Computed values

Q: What does DFT (PBEsol) give for a neutral Zn-on-Sn antisite (site 2 of 4) in a sheet of MgSn4ZnO6 (36-atom cell, from the pure elements)?
A: The defect formation enthalpy ΔH_f is 0.40 eV.

Q: What does DFT (PBEsol) give for Rh(Al)^0 in Al3Nb2Rh in P6_3/mmc (relative to the pure elements, supercell of 36 atoms)?
A: The defect formation enthalpy ΔH_f is 0.42 eV.

Task: estimate the PET-OMat-S (machine-learned potential) result for a neutral K vacancy (site 2 of 2) in ferroelectric α-K2ZnBr4 in P21 (28-atom cell, from the pure elements).
Answer: defect formation enthalpy ΔH_f 3.70 eV

Task: estimate the SOGGA result for Va(P)^0 in B2Nb4PSn in P-6m2 (relative to the pure elements, supercell of 32 atoms) (remark: doubtful: it includes the strain energy of another functional's geometry).
Answer: defect formation enthalpy ΔH_f 4.12 eV

Task: estimate the HSE06 hybrid DFT result for a neutral Zn vacancy (next to 8 La, 2 Pt and 4 Zn) in La6PtZn5 in C2/m (36-atom cell, from the pure elements) (remark: doubtful: it includes the strain energy of another functional's geometry).
Answer: defect formation enthalpy ΔH_f 0.97 eV

Q: What does PET-OMat-S (machine-learned potential) give for Ni(i)^0 in Al3CuNiPdY3 in P3 (relative to the pure elements, supercell of 27 atoms)?
A: The defect formation enthalpy ΔH_f is 0.84 eV.

Q: What does r2SCAN meta-GGA give for Va(Al)^0 (site 2 of 3) in Al8NiZr2 in P4/mmm (relative to the pure elements, supercell of 33 atoms)?
A: The defect formation enthalpy ΔH_f is 1.30 eV.

Q: What does HSE06 hybrid DFT give for Cu(i)^0 in CuSnZr in P31m (relative to the pure elements, supercell of 27 atoms) (remark: doubtful: it includes the strain energy of another functional's geometry)?
A: The defect formation enthalpy ΔH_f is 1.90 eV.

Q: What does r2SCAN meta-GGA give for C(i)^0 in COZr6 in R32 (relative to the pure elements, supercell of 32 atoms)?
A: The defect formation enthalpy ΔH_f is -1.70 eV.

Task: estimate the r2SCAN meta-GGA result for Va(Zn)^0 in Sc2YZn in P4/mmm (relative to the pure elements, supercell of 32 atoms).
Answer: defect formation enthalpy ΔH_f 1.76 eV

Task: estimate the DFT (PBEsol) result for a neutral In vacancy (site 1 of 5) in In5GaAs4Sb2 in Pmm2 (24-atom cell, from the pure elements) (remark: doubtful).
Answer: defect formation enthalpy ΔH_f 3.30 eV

Q: What does WC give for Ge(Si)^0 in C3Ge3Si2 in Fmm2 (relative to the pure elements, supercell of 64 atoms) (remark: doubtful: it includes the strain energy of another functional's geometry)?
A: The defect formation enthalpy ΔH_f is 0.97 eV.

Q: What does HSE06 hybrid DFT give for Va(V)^0 (5-fold site) in C3V4 in Cmmm (supercell of 28 atoms, under vanadium-rich conditions) (remark: doubtful: it includes the strain energy of another functional's geometry)?
A: The defect formation enthalpy ΔH_f is 5.22 eV.

Task: estimate the r2SCAN meta-GGA result for a neutral Ga vacancy (site 1 of 2) in Ga4Al3As7 in R3 (56-atom cell, from the pure elements) (remark: doubtful).
Answer: defect formation enthalpy ΔH_f 4.07 eV

Task: estimate the PET-OMat-S (machine-learned potential) result for Al(In)^0 in AlGa4In2Sb7 in Imm2 (relative to the pure elements, supercell of 28 atoms).
Answer: defect formation enthalpy ΔH_f -0.09 eV

Task: estimate the r2SCAN+rVV10 result for Pd(Al)^0 in ordered PdIn0.75Al0.25 in R3 (relative to the pure elements, supercell of 32 atoms) (remark: doubtful).
Answer: defect formation enthalpy ΔH_f 1.51 eV